Simulation summary

In solute at the Σ11 (332)/[1-10] symmetrical tilt grain boundary of bcc Mo (substituting for Mo 1.9 Å from the boundary plane, one solute atom per 0.93 nm²) was studied in r²SCAN (remark: this method missed its lab check), where its segregation energy ΔE_seg from a bulk Mo substitutional site (negative if bound) equals -0.20 eV.